First-principles data

* Nb3Zr13N16 [Pm-3m], neutral vacancy on the N sublattice: r²SCAN net moment change per monovacancy (ΔM_vac) 0.00 μ_B
* Cd2Ca2As2Te [R-3m]: HSE06+D3 volume per atom 25 A^3/atom
* w-InN, H at an interstitial site: r2SCAN, against HSE06's band edges formation energy of H_i⁺ at the VBM -0.11 eV
* FeSi7H6 [P-43m]: HSE theoretical Eg^dir 1.62 eV